Calculated properties

At the rev-vdW-DF2 level, the surface reaction SiH2CH3_ads → SiHCH3_ads + H_ads on C54-type TiSi2(131) terminated by both Si and Ti atoms (axis convention a < b < c) (remark: not checked against measurements) shows a ΔE_rxn (species adsorbed separately) of -0.06 eV.
According to r2SCAN on r2SCAN+rVV10 geometries, a Ti atom (in Cl3Ti; bonded to 3 Cl, and to N and Ti of the surface) of the adsorbed product of the step TiCl4 → TiCl3* + Cl* on clean (100)-oriented TiN surface (θ = 0.86 nm⁻²) (remark: not fully relaxed in its magnetic state; the product may have lower forms) has a Ti Bader charge (ground state) of 1.64 e and a ground-state μ_spin(Ti) of 0.03 μB.
According to binary-encounter-Bethe (BEB) theory on G0W0 levels//ωB97X-D3(BJ), gaseous AsOBr (name: bromooxoarsenic) (remark: not checked against measurements) has a peak position of the electron-impact ionization cross section of 69 eV.
At the r2SCAN+rVV10 on r2SCAN geometries level, the recoil ejection of Ga from the surface of bare (10-10)-oriented GaN surface (Ga recoil at polar 25° from the outward normal, random open azimuth, Ga 0.26 Å below the topmost atom with 3 bonds to surface N atoms, 0.99 nm² slab cell, 0 K) (remark: not checked against measurements) shows a ΔE for removal of neutral Ga to infinity (all atoms frozen) of 9.19 eV.
At the PBE0-D3(BJ)/SMD//B3LYP-D4 level, the aqueous-phase reaction between HF and Si(OH)3(CH2Si(OH)3) producing Si(OH)3(CH3) and SiF(OH)3 (1 M undissociated species in pure water, implicit solvent only) (remark: checked against only a few measurements; the continuum hydrates HF too weakly) shows a change in Gibbs energy on reaction at 25 °C of -119.6 kJ mol⁻¹.
At the RPBE level, Ag diffusion along the Σ9 (221)[1-10] STGB in fcc Rh (remark: the same calculation in r2SCAN missed its lab check) shows a substitutional Ag energy relative to the most stable Ag site there of 0.00 eV, a relative energy of the substitutional Ag–vacancy pair on Rh sites, referenced to the most stable Ag state there of 0.47 eV and an energy of interstitial or interstitialcy Ag above the most favourable Ag configuration there of 1.74 eV.
According to HSE06 at r2SCAN's lattice, the P_Si–Sn_Si pair in quartz (silica) [P3_221] (charge 0, C1 symmetry, atom: the defect's P, with 4 O as neighbours) has a highest local vibrational mode (LVM) frequency with only this atom allowed to move of 828 1/cm.
According to LAK ΔSCF on r2SCAN geometries, an O atom (bonded to 2 Si at 1.64 to 1.75 Å and 1 Ti at 2.18 Å; 3.3 Å from the defect's centre; 2.1 Å into the amorphous SiO2 from the electrode's outer plane) at F on O's site (2.0 Å into the amorphous SiO2 from the electrode's outer plane) in a stack of TiN(001)/amorphous SiO2/TiN(001) with an excess of 1.7 O atoms nm⁻² (remark: atoms' shifts narrowly missed their lab check; one small model of the interface) has an O 1s BE shift vs. the same atom without the defect of -0.84 eV.